compound, symmetry, system, method, remark, surface formation energy [J m⁻²]
Sr2ZnGeN, P21/m, "(010) surface, 5.6 Å film", DFT-PBEsol, -, 0.92
hexagonal Hf2As(10-10) surface, P-62m, 18.7 Å thick film, HSE12, doubtful: it includes the strain energy of another functional's geometry, 1.42
cubic AlCuRhSc(110) surface, F-43m, 6.5 Å thick film, DFT-HSE06, doubtful: it includes the strain energy of another functional's geometry, 1.44
trigonal GaYN2(11-20) surface, P3m1, 5.3 Å thick film, vdW-DF, doubtful: it includes the strain energy of another functional's geometry, 1.06
Ba6Pd2Zn, P-31m, "(11-20) surface, 15.7 Å film", MACE-MPA-0 (machine-learned potential), -, 0.32
tetragonal In4Rh(001) surface, P4/mmm, 17.9 Å thick film, DFT (LDA), doubtful: it includes the strain energy of another functional's geometry, 0.72
TaNb2Mo3, Amm2, "(110) surface, 7.8 Å film", optB88-vdW, doubtful: it includes the strain energy of another functional's geometry, 3.00
tetragonal Ni4Sc5Mg(110) surface, P4/mmm, 8.9 Å thick film, HISS, doubtful: it includes the strain energy of another functional's geometry, 1.28
orthorhombic Cr2V(010) surface, Cmcm, 18.2 Å thick film, DFT (LDA), doubtful: it includes the strain energy of another functional's geometry, 3.61
tetragonal Sc4AsTe3(100) surface, I4/mmm, 5.7 Å thick film, r²SCAN+SOC, doubtful: it includes the strain energy of another functional's geometry, 0.36
tetragonal CrBaO4(110) surface, I41/amd, 11.1 Å thick film, DFT-HSE06, -, 0.33
LiCdInSe3, Cm, "(010) surface, 4.2 Å film", DFT-HSE06, -, 0.28
orthorhombic SnSrS2(100) surface, Pmn21, 8.3 Å thick film, DFT-HSE06, doubtful: it includes the strain energy of another functional's geometry, 0.33
EuCdSn, P63mc, "(10-10) surface, 12.7 Å film", MACE-MPA-0 (machine-learned potential), -, 0.83
PtAg5, P4/mmm, "(110) surface, 4.0 Å film", DFT-r2SCAN, -, 1.22
Zr2PdAl3, P63/mmc, "(10-10) surface, 4.6 Å film", DFT-PBEsol, -, 1.89